First-principles data

Crystal  Case  Functional  Remark  Result
two-atom system of uncharged Co and La in free space  most stable electronic state found, E = 0 for the dissociated atoms  scalar-relativistic r2SCAN  not checked against measurements; r2SCAN's free Co atom has a configuration that isn't the lowest in CCSD(T); r2SCAN's free La atom has a configuration that isn't the lowest in CCSD(T)  potential energy of interaction with the atoms 1.6 Å apart 0.622 eV; potential energy of interaction with the atoms 1.8 Å apart -3.169 eV; potential energy of interaction with the atoms 2 Å apart -3.766 eV
two-atom system of uncharged Ge and Bi in free space  most stable electronic state found, E = 0 for the dissociated atoms  scalar-relativistic Hartree-Fock  not checked against measurements; lacks spin-orbit coupling, which matters here  potential energy of interaction with the atoms 1.8 Å apart 7.180 eV; potential energy of interaction with the atoms 2 Å apart 2.594 eV; potential energy of interaction with the atoms 2.2 Å apart 0.712 eV
two-atom system of uncharged O and Hg in free space  most stable electronic state found, E = 0 for the dissociated atoms  scalar-relativistic ωB97M-V  not checked against measurements  potential energy of interaction with the atoms 1.1 Å apart 40.99 eV; potential energy of interaction with the atoms 1.2 Å apart 24.13 eV; potential energy of interaction with the atoms 1.3 Å apart 13.73 eV; potential energy of interaction with the atoms 1.4 Å apart 7.430 eV; potential energy of interaction with the atoms 1.5 Å apart 3.723 eV; potential energy of interaction with the atoms 1.6 Å apart 1.635 eV
an isolated pair of neutral B and La atoms  lowest electronic state found, relative to the separate atoms  scalar-relativistic CCSD(T)  not checked against measurements; less sure, as one determinant describes the pair poorly  potential energy of interaction with the atoms 0.5 Å apart 604.2 eV
two-atom system of uncharged Mg and Ag in free space  most stable electronic state found, E = 0 for the dissociated atoms  scalar-relativistic CCSD(T)  not checked against measurements  potential energy of interaction with the atoms 0.2 Å apart 10233.7 eV; potential energy of interaction with the atoms 0.25 Å apart 6281.1 eV; potential energy of interaction with the atoms 0.3 Å apart 4129.1 eV; potential energy of interaction with the atoms 0.35 Å apart 2876.9 eV; potential energy of interaction with the atoms 0.4 Å apart 2062.1 eV; potential energy of interaction with the atoms 0.45 Å apart 1485.5 eV
an isolated pair of neutral Mg and I atoms  lowest electronic state found, relative to the separate atoms  scalar-relativistic LDA  not checked against measurements  potential energy of interaction with the atoms 0.5 Å apart 1206.0 eV; potential energy of interaction with the atoms 0.6 Å apart 710.2 eV; potential energy of interaction with the atoms 0.7 Å apart 440.8 eV; potential energy of interaction with the atoms 0.8 Å apart 272.1 eV; potential energy of interaction with the atoms 0.9 Å apart 170.1 eV; potential energy of interaction with the atoms 1 Å apart 109.6 eV
two-atom system of uncharged In and La in free space  most stable electronic state found, E = 0 for the dissociated atoms  scalar-relativistic ωB97M-V  not checked against measurements  potential energy of interaction with the atoms 1.4 Å apart 61.59 eV; potential energy of interaction with the atoms 1.5 Å apart 43.00 eV; potential energy of interaction with the atoms 1.6 Å apart 29.84 eV; potential energy of interaction with the atoms 1.8 Å apart 13.91 eV; potential energy of interaction with the atoms 2 Å apart 5.985 eV; potential energy of interaction with the atoms 2.2 Å apart 2.118 eV
two-atom system of uncharged N and Sb in free space  most stable electronic state found, E = 0 for the dissociated atoms  scalar-relativistic CCSD(T)  not checked against measurements  potential energy of interaction with the atoms 0.15 Å apart 11640.7 eV; potential energy of interaction with the atoms 0.2 Å apart 6760.2 eV; potential energy of interaction with the atoms 0.25 Å apart 4189.9 eV; potential energy of interaction with the atoms 0.3 Å apart 2750.3 eV; potential energy of interaction with the atoms 0.35 Å apart 1906.7 eV; potential energy of interaction with the atoms 0.4 Å apart 1378.9 eV
two-atom system of uncharged Cr and Br in free space  most stable electronic state found, E = 0 for the dissociated atoms  scalar-relativistic r2SCAN  not checked against measurements  potential energy of interaction with the atoms 2 Å apart -2.493 eV
two-atom system of uncharged Ba and Bi in free space  most stable electronic state found, E = 0 for the dissociated atoms  scalar-relativistic PBE0  not checked against measurements  potential energy of interaction with the atoms 0.4 Å apart 9630.1 eV; potential energy of interaction with the atoms 0.45 Å apart 6793.9 eV; potential energy of interaction with the atoms 0.5 Å apart 4948.3 eV; potential energy of interaction with the atoms 0.6 Å apart 2742.9 eV; potential energy of interaction with the atoms 0.7 Å apart 1602.1 eV; potential energy of interaction with the atoms 0.8 Å apart 988.8 eV
two-atom system of uncharged Ge and Rb in free space  most stable electronic state found, E = 0 for the dissociated atoms  scalar-relativistic r2SCAN  not checked against measurements  potential energy of interaction with the atoms 0.7 Å apart 594.3 eV; potential energy of interaction with the atoms 0.8 Å apart 351.5 eV; potential energy of interaction with the atoms 0.9 Å apart 220.8 eV; potential energy of interaction with the atoms 1 Å apart 144.8 eV; potential energy of interaction with the atoms 1.1 Å apart 97.17 eV; potential energy of interaction with the atoms 1.2 Å apart 65.87 eV
two-atom system of uncharged Cs and Pb in free space  most stable electronic state found, E = 0 for the dissociated atoms  scalar-relativistic Hartree-Fock  not checked against measurements  potential energy of interaction with the atoms 0.9 Å apart 629.3 eV; potential energy of interaction with the atoms 1 Å apart 404.2 eV; potential energy of interaction with the atoms 1.1 Å apart 264.5 eV
an isolated pair of neutral H and Al atoms  lowest electronic state found, relative to the separate atoms  scalar-relativistic CCSD(T)  not checked against measurements  potential energy of interaction with the atoms 0.25 Å apart 216.3 eV; potential energy of interaction with the atoms 0.3 Å apart 149.0 eV; potential energy of interaction with the atoms 0.35 Å apart 108.4 eV; potential energy of interaction with the atoms 0.4 Å apart 82.30 eV; potential energy of interaction with the atoms 0.45 Å apart 64.49 eV; potential energy of interaction with the atoms 0.5 Å apart 51.38 eV
an isolated pair of neutral Ni and I atoms  lowest electronic state found, relative to the separate atoms  scalar-relativistic LDA  not checked against measurements  potential energy of interaction with the atoms 0.7 Å apart 681.6 eV; potential energy of interaction with the atoms 0.8 Å apart 415.3 eV; potential energy of interaction with the atoms 0.9 Å apart 252.4 eV; potential energy of interaction with the atoms 1 Å apart 152.0 eV; potential energy of interaction with the atoms 1.1 Å apart 92.58 eV; potential energy of interaction with the atoms 1.2 Å apart 57.23 eV
an isolated pair of neutral Zn and Hf atoms  lowest electronic state found, relative to the separate atoms  scalar-relativistic LDA  not checked against measurements  potential energy of interaction with the atoms 0.35 Å apart 7628.1 eV; potential energy of interaction with the atoms 0.4 Å apart 5127.8 eV; potential energy of interaction with the atoms 0.45 Å apart 3574.3 eV; potential energy of interaction with the atoms 0.5 Å apart 2560.6 eV; potential energy of interaction with the atoms 0.6 Å apart 1369.4 eV; potential energy of interaction with the atoms 0.7 Å apart 743.1 eV
two-atom system of uncharged Sr and Au in free space  most stable electronic state found, E = 0 for the dissociated atoms  scalar-relativistic LDA  not checked against measurements  potential energy of interaction with the atoms 1.4 Å apart 40.42 eV; potential energy of interaction with the atoms 1.5 Å apart 25.75 eV; potential energy of interaction with the atoms 1.6 Å apart 16.03 eV; potential energy of interaction with the atoms 1.8 Å apart 5.286 eV; potential energy of interaction with the atoms 2 Å apart 0.434 eV; potential energy of interaction with the atoms 2.2 Å apart -1.795 eV
two-atom system of uncharged Be and Cr in free space  most stable electronic state found, E = 0 for the dissociated atoms  scalar-relativistic MP2  not checked against measurements  potential energy of interaction with the atoms 0.7 Å apart 84.26 eV; potential energy of interaction with the atoms 0.8 Å apart 49.45 eV; potential energy of interaction with the atoms 0.9 Å apart 29.72 eV; potential energy of interaction with the atoms 1 Å apart 18.86 eV; potential energy of interaction with the atoms 1.1 Å apart 13.11 eV; potential energy of interaction with the atoms 1.2 Å apart 9.491 eV
two-atom system of uncharged Mg and K in free space  most stable electronic state found, E = 0 for the dissociated atoms  scalar-relativistic PBE0  not checked against measurements  potential energy of interaction with the atoms 0.4 Å apart 1094.4 eV; potential energy of interaction with the atoms 0.45 Å apart 800.8 eV; potential energy of interaction with the atoms 0.5 Å apart 590.1 eV; potential energy of interaction with the atoms 0.6 Å apart 340.7 eV; potential energy of interaction with the atoms 0.7 Å apart 213.0 eV; potential energy of interaction with the atoms 0.8 Å apart 143.0 eV
two-atom system of uncharged Cl and Pd in free space  most stable electronic state found, E = 0 for the dissociated atoms  scalar-relativistic LDA  not checked against measurements  potential energy of interaction with the atoms 1.2 Å apart 38.63 eV; potential energy of interaction with the atoms 1.3 Å apart 23.17 eV; potential energy of interaction with the atoms 1.4 Å apart 13.18 eV; potential energy of interaction with the atoms 1.5 Å apart 6.664 eV; potential energy of interaction with the atoms 1.6 Å apart 2.454 eV; potential energy of interaction with the atoms 1.8 Å apart -1.843 eV
two-atom system of uncharged Ru and Pt in free space  most stable electronic state found, E = 0 for the dissociated atoms  scalar-relativistic PBE0  not checked against measurements  potential energy of interaction with the atoms 0.4 Å apart 7760.7 eV; potential energy of interaction with the atoms 0.45 Å apart 5386.2 eV; potential energy of interaction with the atoms 0.5 Å apart 3825.6 eV; potential energy of interaction with the atoms 0.6 Å apart 2082.1 eV; potential energy of interaction with the atoms 0.7 Å apart 1198.6 eV; potential energy of interaction with the atoms 0.8 Å apart 699.2 eV
an isolated pair of neutral Ne and Re atoms  lowest electronic state found, relative to the separate atoms  scalar-relativistic LDA  not checked against measurements  potential energy of interaction with the atoms 0.6 Å apart 592.0 eV; potential energy of interaction with the atoms 0.7 Å apart 333.1 eV; potential energy of interaction with the atoms 0.8 Å apart 197.1 eV
two-atom system of uncharged Cl and Cr in free space  most stable electronic state found, E = 0 for the dissociated atoms  scalar-relativistic Hartree-Fock  not checked against measurements  potential energy of interaction with the atoms 0.2 Å apart 7859.3 eV; potential energy of interaction with the atoms 0.25 Å apart 5015.1 eV; potential energy of interaction with the atoms 0.3 Å apart 3288.7 eV; potential energy of interaction with the atoms 0.35 Å apart 2244.3 eV; potential energy of interaction with the atoms 0.4 Å apart 1581.6 eV; potential energy of interaction with the atoms 0.45 Å apart 1144.5 eV
two-atom system of uncharged Mn and W in free space  most stable electronic state found, E = 0 for the dissociated atoms  scalar-relativistic r2SCAN  not checked against measurements; lacks spin-orbit coupling, which matters here  potential energy of interaction with the atoms 1 Å apart 121.9 eV; potential energy of interaction with the atoms 1.1 Å apart 70.15 eV; potential energy of interaction with the atoms 1.2 Å apart 39.61 eV; potential energy of interaction with the atoms 1.3 Å apart 21.43 eV; potential energy of interaction with the atoms 1.4 Å apart 10.86 eV; potential energy of interaction with the atoms 1.5 Å apart 4.966 eV
two-atom system of uncharged Rh and Hf in free space  most stable electronic state found, E = 0 for the dissociated atoms  scalar-relativistic CCSD(T)  not checked against measurements  potential energy of interaction with the atoms 0.4 Å apart 7346.0 eV; potential energy of interaction with the atoms 0.45 Å apart 5108.8 eV; potential energy of interaction with the atoms 0.5 Å apart 3578.8 eV; potential energy of interaction with the atoms 0.7 Å apart 1070.4 eV; potential energy of interaction with the atoms 0.8 Å apart 619.1 eV; potential energy of interaction with the atoms 0.9 Å apart 360.9 eV